Simulation summary

r2SCAN+rVV10 gives Y$_{4}$IrTe$_{2}$Se (P2/m) a magnetization M of 0.00 μB/atom. r2SCAN+rVV10 gives Nb$_{5}$S$_{8}$ (C2/m) a magnetization M of 0.00 μB/atom. r²SCAN gives Sr$_{4}$AgGa (P4/mmm) a magnetization M of 0.00 μB/atom. r²SCAN predicts that V$_{2}$WCr$_{3}$ (Cmmm) has a magnetization M of 0.22 μB/atom. r²SCAN predicts that EuCo$_{2}$Si$_{2}$ (I4/mmm) has a magnetization M of 1.38 μB/atom. r²SCAN predicts that CsAg$_{2}$F$_{6}$ (R-3) has a magnetization M of 0.00 μB/atom. r2SCAN+rVV10 gives Sr$_{4}$Ni (Cmce) a magnetization M of 0.00 μB/atom. r2SCAN+U gives La2FeSnO6 (R-3) a magnetization M of 0.00 μB/atom.